First-principles data

We ran r2SCAN+rVV10 on the reaction O-H* + SiH2I2 → O-SiHI2* + H2 on amorphous SiO2 with 4.1 OH per 100 Å² of surface (1.45 nm² cell) (remark: one patch of a glass that a learned potential made; the slab has a lower form) and found that its newly formed Si-O bond length in the product is 1.64 Å.